DFT results

rhombohedral NaLaLiInCl<sub>6</sub> in R3, No. 146 by PBEsol (remark: doubtful: the cell and its end members may not have kept one structure) => enthalpy of mixing ΔH<sub>mix</sub> from the R3 end members NaLaIn<sub>2</sub>Cl<sub>6</sub> and NaLaLi<sub>2</sub>Cl<sub>6</sub> 25.52 meV atom⁻¹